Computed values

Fe₁₀Si (space group C2/m), collinear AFM, moments changing sign from one (010) plane to the next
functional: mBEEF
remark: doubtful: it includes the strain energy of another functional's geometry
E − E_FM (reference started ferromagnetic): 270.2 meV per Fe atom

Pd₅Fe₃ (space group Cmmm), collinear AFM, moments changing sign from one (100) plane to the next
functional: vdW-DF-cx
remark: doubtful: it includes the strain energy of another functional's geometry
E − E_FM (reference started ferromagnetic): 24.41 meV per Fe atom